{"compound": "H-saturated Si(100)-2×1 (two H per dimer, one on each Si)", "system": "reaction Si-H* + SiHCl3 → Si-Cl* + SiH2Cl2 (ligand's swap with surface hydrogen), lateral cell size 1.18 nm²", "method": "transition-state theory on r2SCAN+rVV10", "remark": "not checked against measurements", "log10 of the reaction rate per free site (s⁻¹) from the gas phase at 1 Torr and 100 °C": -16.6, "log10 of the reaction rate per free site (s⁻¹) from the gas phase at 1 Torr and 200 °C": -12.8, "log10 of the reaction rate per free site (s⁻¹) from the gas phase at 1 Torr and 300 °C": -10.3, "log10 of the reaction rate per free site (s⁻¹) from the gas phase at 1 Torr and 400 °C": -8.5, "log10 k for the surface reaction of the adsorbed reactant (k in s⁻¹, 100 °C)": -8.8, "log10 k for the surface reaction of the adsorbed reactant (k in s⁻¹, 200 °C)": -4.2}
{"compound": "4H-silicon carbide", "space_group": "P6₃mc", "system": "F_C-P_Si, 4H polytype, charge +2, on the C site with 4 Si at 1.89 Å and the Si site with 4 C at 1.89 to 1.90 Å, atom: P with 3 C at 1.83 to 1.87 Å, part of the defect", "method": "PBEsol ΔSCF on r2SCAN geometries", "remark": "such values missed their lab check, which had only other elements", "P 2p core-level shift with respect to P_Si in the +1 charge state [eV]": -1.33}
{"compound": "OH-terminated amorphous SiO₂ (4.1 OH nm⁻²)", "system": "reaction O-H* + RuO4 → O-RuO3(OH)* at a full inhibitor layer of butanoic acid (bound by nPrCOOH + OH* → C4H7O2* + H2O; 3.4 per nm²), less one molecule per cell,, 10 Pa gas pressure, 1.45 nm² cell", "method": "transition-state theory on r2SCAN+rVV10", "remark": "not checked against measurements; one patch of a glass that a learned potential made; the slab has a lower form; with estimated vibrations", "log10 of the prefactor of the reaction from the adsorbed state in s⁻¹ at 250 °C": 11.2, "log10(k/s⁻¹) from the adsorbed state at 250 °C": 0.5}
{"compound": "the gas-phase ligand exchange SiHCl3 + SiH3N(CH3)2 → SiCl3N(CH3)2 + SiH4", "method": "transition-state theory with Eckart tunneling on r2SCAN-D4//ωB97X-D3(BJ)", "remark": "not checked against measurements; part of the path wasn't followed, so the barrier may be higher", "base-10 logarithm of the limiting high-pressure rate constant k∞ in cm³ molecule⁻¹ s⁻¹ at 100 °C": -26.8, "base-10 logarithm of the limiting high-pressure rate constant k∞ in cm³ molecule⁻¹ s⁻¹ at 200 °C": -24.5, "base-10 logarithm of the limiting high-pressure rate constant k∞ in cm³ molecule⁻¹ s⁻¹ at 300 °C": -23.0, "base-10 logarithm of the limiting high-pressure rate constant k∞ in cm³ molecule⁻¹ s⁻¹ at 400 °C": -21.9}